Calculated properties

## Hf_Si point defect near the HfO2/Si(001) interface, 2.7 Å into the Si from interface 2, the lower (001) face of Si against HfO2, at a site bonded to 4 Si
HSE results
remark: one site in one model; not converged with the cell's size
U_eff (q = 0): 1.41 eV